[SCAN] Sn3Pd2Mg8 (Cmmm, no. 65), neutral V_Mg (7-fold site), cell size N_atoms = 26: density of states within about 0.4 eV of the Fermi energy = 0.334 states/eV per atom